crystal, symmetry, theory, electronic density of states near the Fermi level (within about 0.2 eV) [states/eV per atom]
AlIn₃Sb₂Bi₂, Fmm2, PBE, 0.298